BiSBr in Pnma, No. 62 / PBE+D3 / total magnetic moment per atom: 0.00 Bohr magnetons per atom
PtSnSe in P213 / DFT-r2SCAN / total magnetic moment per atom: 0.00 Bohr magnetons per atom
BeAg2Cl6 in C222, No. 21 / r2SCAN+rVV10 / total magnetic moment per atom: 0.00 Bohr magnetons per atom
A15 IrNb3 / DFT (LDA) / total magnetic moment per atom: 0.00 Bohr magnetons per atom
Ga2Au2Sr in P4/nmm, No. 129 / DFT-r2SCAN / total magnetic moment per atom: 0.00 Bohr magnetons per atom
Ga2Li in I4/mmm, No. 139 / DFT-r2SCAN / total magnetic moment per atom: 0.00 Bohr magnetons per atom
Al2AgLa in R-3m, No. 166 / DFT-PBEsol / total magnetic moment per atom: 0.00 Bohr magnetons per atom
Ni2AcSb2 in P4/nmm, No. 129 / DFT-r2SCAN / total magnetic moment per atom: 0.00 Bohr magnetons per atom
Na2RbH2F in I-4m2, No. 119 / r2SCAN+rVV10 / total magnetic moment per atom: 0.00 Bohr magnetons per atom
Rb2CsI6Br in Cm, No. 8 / r2SCAN+rVV10 / total magnetic moment per atom: 0.00 Bohr magnetons per atom
TlIO3 in R3m / DFT-r2SCAN / total magnetic moment per atom: 0.00 Bohr magnetons per atom
Ag2InGaS4 in I-4 / DFT-r2SCAN / total magnetic moment per atom: 0.00 Bohr magnetons per atom